DFT results

formula	space group	system	method	ionization potential [eV]
La3AuSiS7	P63	(11-20) surface, ending in half a plane of Au2Si2S2 over S, from the bulk band edges	hybrid DFT (HSE06)	6.3
zavaritskite (bismuth oxyfluoride)	-	(100) surface plane, top layer BiOF, then BiOF, from the bulk band edges	DFT (r2SCAN)	5.7
Cd2P2O7	P-1	(010) surface, ending in half a plane of O over O, from the bulk band edges	hybrid DFT (HSE06)	8.8
half-Heusler YPdSb	F-43m	(100) surface, ending in Pd over YSb, from the bulk band edges	hybrid DFT (HSE06)	3.8
(001) Ag$_3$SbF$_{12}$ surface	P$\bar{1}$, triclinic	top layer a half-occupied layer of F, then F and 2 F, from the bulk band edges	hybrid DFT (HSE06)	10.1
(010) BiLa$_3$O$_3$ surface	C2/m, monoclinic	top layer BiLa3O3, then BiLa3O3, from the bulk band edges	DFT (r2SCAN)	2.5
(110) Nb$_3$AgO$_8$ surface	Ibam, orthorhombic	top layer 3 O, then Ag$_2$Nb$_2$, from the bulk band edges	hybrid DFT (HSE06)	6.9
(210) sodium hydride surface	Fm$\bar{3}$m, cubic	top layer NaH, then NaH, from the bulk band edges	DFT (r2SCAN)	4.6
(10$\bar{1}$1) barium tetragermanate surface	P321, trigonal	top layer a half-occupied layer of O, then Ge, from the bulk band edges	hybrid DFT (HSE06)	8.8
(100) SnBrCl surface	Pnma, orthorhombic	top layer Cl, then Sn, from the bulk band edges	hybrid DFT (HSE06)	6.5
Al2(CN2)3	R-3c	(11-20) surface, ending in CN4 over 2 C, from the bulk band edges	DFT (r2SCAN)	7.7
(001) palladium selenite surface	P2$_1$/m, monoclinic	top layer Se, then 2 O, from the bulk band edges	r2SCAN+rVV10	5.5
(101) Zn$_2$MoO$_7$Se surface	P2$_1$, monoclinic	top layer O, then O, Se (out of MoOSe), MoO (out of MoOSe), 2 O, ZnO$_2$ and Zn, from the bulk band edges	hybrid DFT (HSE06)	9.5
(001) Ba$_3$GeO surface	I4/mcm, tetragonal	top layer a half-occupied layer of Ba$_2$O, then BaGe, from the bulk band edges	hybrid DFT (HSE06)	2.0
(110) rock-salt scandium nitride surface	-	top layer ScN, then ScN, from the bulk band edges	hybrid DFT (HSE06)	3.9
(110) C$_{18}$H$_{12}$Lu$_2$O$_{14}$ surface	P$\bar{1}$, triclinic	top layer a half-occupied layer of H$_2$O$_2$, then H, a half-occupied layer of H$_2$O$_2$ and 2 C, from the bulk band edges	r2SCAN+rVV10	7.0